| Compound | Symmetry | System | Functional | Remark | Result |
|---|---|---|---|---|---|
| Ti3SiC2 | P6_3/mmc, #194 | cadmium at the silicon position | r²SCAN | - | q_Bader(Cd) -0.70 e; magnetic moment on the Cd atom 0 μ_B; defect relaxation volume 8.1 Å³; minimum Cd-Ti distance 2.77 angstrom; minimum Cd-Si distance 3.02 angstrom |
| amorphous In-Ga-Zn oxide (In:Ga:Zn = 4:1:1) | - | O atom (bonded to 2 In and 1 Ga; 3.31 Å from the defect) at an O vacancy (charge +2; the missing O was bonded to 2 In and 1 Ga; nearest metals In at 2.0 Å, Ga at 2.1 Å, In at 2.7 Å, Zn at 3.1 Å and Ga at 3.1 Å) | r²SCAN | such values missed their lab check; a learned potential made the glass | ¹⁷O C_Q 6.00 MHz; asymmetry ηQ of the quadrupole coupling tensor 0.25 |